{"formula": "N vacancy with added S near the Si3N4/Si(001) interface", "case": "0.1 Å into the Si from interface 1", "xc": "HISS", "remark": "one site in one model; not checked against measurements", "binding energy (positive if bound) relative to a free S atom (charge +1 before and after) [eV]": 6.41, "binding energy (positive if bound) relative to a free S atom (charge 0 before and after) [eV]": 5.41, "binding energy (positive if bound) relative to a free S atom (charge -1 before and after) [eV]": 4.89, "binding energy (positive if bound) relative to a free S atom (Fermi level at the VBM of Si) [eV]": 6.41, "binding energy (positive if bound) relative to a free S atom (Fermi level at mid-gap of Si) [eV]": 6.24, "binding energy (positive if bound) relative to a free S atom (Fermi level at the CBM of Si) [eV]": 5.30}
{"formula": "S-decorated O vacancy near the interface of amorphous HfO2 on amorphous In3GaZn2O8", "case": "0.1 Å into the amorphous HfO2 from interface 1", "xc": "hybrid DFT (HSE06)", "remark": "one site in one model; a lower structure may be missing; not checked against measurements", "binding energy (positive if bound) relative to a free S atom (Fermi level at the CBM of amorphous In3GaZn2O8) [eV]": 2.50}
{"formula": "an O vacancy with added S near the interface of amorphous SiO2 on amorphous InGaZnO4 (model 2)", "case": "0.5 Å into the amorphous InGaZnO4 from interface 1", "xc": "hybrid DFT (HSE06)", "remark": "one site in one model; includes a wider rearrangement of the stack; a lower structure may be missing; not checked against measurements", "binding energy (positive if bound) relative to a free S atom (charge +2 before and after) [eV]": 2.35, "binding energy (positive if bound) relative to a free S atom (Fermi level at mid-gap of amorphous InGaZnO4) [eV]": 2.35, "binding energy (positive if bound) relative to a free S atom (Fermi level at the CBM of amorphous InGaZnO4) [eV]": 4.86}
{"formula": "an O vacancy with added S near the interface of amorphous Al2O3 on amorphous In3GaZn2O8", "case": "0.4 Å into the amorphous Al2O3 from interface 1", "xc": "HISS", "remark": "one site in one model; not checked against measurements", "binding energy (positive if bound) relative to a free S atom (charge +1 before and after) [eV]": 3.62, "binding energy (positive if bound) relative to a free S atom (charge 0 before and after) [eV]": 5.20}
{"formula": "a Si dangling bond (backed by three N) with added S near the interface of SiO2 on Si3N4", "case": "2.0 Å into the amorphous Si3N4 from interface 1", "xc": "DFT (r2SCAN)", "remark": "one site in one model; the site was built around H, so may be tight; a lower structure may be missing; the passivant also bonds to other atoms; not checked against measurements", "binding energy (positive if bound) relative to a free S atom (charge +1 before and after) [eV]": 3.65, "binding energy (positive if bound) relative to a free S atom (Fermi level at the VBM of amorphous Si3N4) [eV]": 3.65}
{"formula": "S-decorated O vacancy near the interface of amorphous Al2O3 on amorphous InGaZnO4", "case": "6.4 Å into the amorphous InGaZnO4 from interface 1", "xc": "HISS", "remark": "one site in one model; not checked against measurements", "binding energy (positive if bound) relative to a free S atom (charge 0 before and after) [eV]": 3.36, "binding energy (positive if bound) relative to a free S atom (Fermi level at the CBM of amorphous InGaZnO4) [eV]": 3.36}
{"formula": "S-decorated O vacancy near the interface of amorphous Al2O3 on amorphous InGaZn4O7", "case": "0.2 Å into the amorphous Al2O3 from interface 1", "xc": "hybrid DFT (HSE06)", "remark": "one site in one model; not checked against measurements", "binding energy (positive if bound) relative to a free S atom (charge 0 before and after) [eV]": 4.56}
{"formula": "an O vacancy with added S near the interface of amorphous HfO2 on amorphous In2O3", "case": "1.0 Å into the amorphous HfO2 from interface 1", "xc": "DFT (r2SCAN)", "remark": "one site in one model; a lower structure may be missing; not checked against measurements", "binding energy (positive if bound) relative to a free S atom (charge +2 before and after) [eV]": 3.05, "binding energy (positive if bound) relative to a free S atom (Fermi level at the VBM of amorphous In2O3) [eV]": 3.05, "binding energy (positive if bound) relative to a free S atom (Fermi level at mid-gap of amorphous In2O3) [eV]": 3.05, "binding energy (positive if bound) relative to a free S atom (Fermi level at the CBM of amorphous In2O3) [eV]": 3.05}